* (100) Ag2AlBSe4 surface (I-4, tetragonal), 8.6 Å thick: MACE-MPA-0 (machine-learned potential) γ_surf 0.56 J/m^2
* MgAg2SiTe4 (I-42m, tetragonal): MS2 computed largest eigenvalue gap in the neighborhood of the Fermi level 0.938 eV, computed energy gap between occupied and unoccupied states 0.938 eV
* TeSe2 (C2/m, monoclinic), sheet, 2-layer: GW (G₀W₀@r²SCAN) computed minimum direct energy gap 2.297 eV
* HfPtCuIn (F-43m), neutral O interstitial, 32-atom cell: r²SCAN D(E) averaged from about 0.4 eV below to about 0.4 eV above EF 0.304 states/eV per atom
* (101) CrAl4 surface (I4/m, tetragonal), 12.1 Å thick: HISS computed electronic band gap 0.00 eV
* HfW2Sn (P21/m): PET-OMat-S (machine-learned potential) V/N 19.0 Å³/atom
* AlCoNiAg (Pmmm, orthorhombic): TM D(E) averaged from about 0.4 eV below to about 0.4 eV above EF 0.740 states/eV per atom, spin polarisation in the vicinity of the Fermi level -55.28 %, largest atomic spin magnetic moment 1.038 μ_B
* Ag2CuSnSe4 (I-4, tetragonal), Fe substitutional on Cu, 1-in-4 replacement: r²SCAN+rVV10 D(E) averaged from about 0.4 eV below to about 0.4 eV above EF 0.439 states/eV per atom, spin polarisation in the vicinity of the Fermi level 3.79 %, net μ_spin per cell 4.304 μ_B, largest atomic spin magnetic moment 3.611 μ_B
* Ru3CuAl6 (Amm2, orthorhombic): r²SCAN+D3(BJ)-ATM V/N 13.4 Å³/atom
* (001) Ag4ZnIn2 surface (C2/m, monoclinic), 14.6 Å thick: HSE12s (remark: doubtful) D(E) averaged from about 0.2 eV below to about 0.2 eV above EF 0.289 states/eV per atom
* YI3, neutral vacant I site (2-fold site) in a sheet, cell size N_atoms = 32: r²SCAN ionization potential (IP) 4.31 eV
* InGa2BAs4 (R3m), (11-20) surface, 9.8 Å film: HSE03 computed minimum direct energy gap 1.085 eV
* Cd4HgSe2Te3 (R3m): HSE06 computed minimum direct energy gap 0.704 eV
* TiNbGa6 (P4/mmm, tetragonal), neutral antisite Ti on the Ga sublattice (next to 8 Ga and 4 Ti), cell size N_atoms = 32: r²SCAN average displacement of first-nearest-neighbor atoms away from the defect site 0.004 Å, greatest distance moved by any host atom 0.088 Å
* Ba2In3Bi2, (100) film, about 12 Å thick (on the ordered crystal's own axes), with Sb for the outermost Bi: BEEF-vdW D(E) averaged from about 0.2 eV below to about 0.2 eV above EF 0.491 states/eV per atom
* Ag12In3Sn (Fmmm, orthorhombic), neutral vacant Ag site (next to 8 Ag and 4 In), pure-element reservoirs, 32-atom supercell: PBEsol E_form 0.71 eV
* Ba3Zr2TiO9 (P-3m1, trigonal), neutral vacant O site (next to 2 Zr), cell size N_atoms = 30: HSE06 (remark: doubtful: the moment doesn't fit the electron count, so bands are partly filled on this k-mesh) computed largest eigenvalue gap in the neighborhood of the Fermi level 2.303 eV, computed energy gap between occupied and unoccupied states 0.000 eV, net μ_spin per cell 1.5 μ_B, largest atomic spin magnetic moment 0.194 μ_B
* (110) β-cristobalite-type GeO2 surface (I-42d, tetragonal), 9.0 Å thick: r²SCAN ionization potential (IP) 8.46 eV
* (110) ordered PbSnS1.5Se0.5 surface (P4mm, tetragonal), 5.9 Å thick: HSE06 average nearest-neighbor distance 2.629 Å, film thickness measured between the outermost atomic centers 2.945 Å, minimum distance between any two atoms 2.547 Å
* alpha-Cr, neutral interstitial O atom, cell size N_atoms = 32: HSE06 D(E) averaged from about 0.4 eV below to about 0.4 eV above EF 0.449 states/eV per atom
* Ti2NiAl (I4/mmm), neutral Ni vacancy, 32-atom cell: optPBE-vdW D(E) averaged from about 0.4 eV below to about 0.4 eV above EF 1.101 states/eV per atom
* Ga2MnWO8 (Cmmm, orthorhombic): EV93 net magnetization 0.25 μB per atom
* (001) NiV2S4 surface (C2/m, monoclinic), 15.6 Å thick: HSEsol computed electronic band gap 0.00 eV
* Hf2Ti2VN5 (R-3m), neutral Hf-on-Ti antisite, 40-atom cell: PBEsol+DMFT long-time d-shell moment in the paramagnet (maximum over sites) 0.614 μ_B, max. instantaneous d moment 1.878 μ_B
* A15 Nb3Ir, Fe substitutional on Ir, 1-in-8 replacement: PBEsol ΔE_sub 1.54 eV
* Sr2Pt3AuAs4 (P-4m2), neutral Sr-on-Pt antisite (4-fold site), 40-atom cell: HSE06 D(E) averaged from about 0.4 eV below to about 0.4 eV above EF 0.265 states/eV per atom
* In4HgSe3 (Pmn2_1, orthorhombic), neutral vacant In site (site 1 of 3), pure-element reservoirs, 32-atom supercell: HSE06 (remark: doubtful: it includes the strain energy of another functional's geometry) E_form 0.42 eV
* Ti3Pt2Ga (P4/mmm, tetragonal), neutral antisite Ga on the Pt sublattice, cell size N_atoms = 24: HSE06 D(E) averaged from about 0.4 eV below to about 0.4 eV above EF 0.686 states/eV per atom
* Sr4Mg3, (110) film, ~9 Å thick, outermost Mg replaced by Al: PBEsol average nearest-neighbor distance 3.279 Å, vertical height h between the lowest and highest atoms 6.074 Å, substituent–host NN distance in the slab 2.883 Å
* La2Zn5Al3 (P-4m2), neutral Al vacancy (5-fold site), 30-atom cell: r²SCAN average displacement of first-nearest-neighbor atoms away from the defect site -0.193 Å, greatest distance moved by any host atom 0.416 Å
* Au3Cu5Sn8 (P-3m1, trigonal), neutral vacant Sn site (site 4 of 4), pure-element reservoirs, 48-atom supercell: HSE06 (remark: doubtful: it includes the strain energy of another functional's geometry) E_form 1.13 eV
* Ti8GaC4 (I4/m): HSEsol D(E) averaged from about 0.4 eV below to about 0.4 eV above EF 0.387 states/eV per atom